[MS1] Ba3SrLi3AgAs4 (space group Cm, No. 8) (remark: doubtful: it includes the strain energy of another functional's geometry): energy of mixing from Ba4Li3AgAs4 and Sr4Li3AgAs4 in the Imm2 structure = 4.873 meV/atom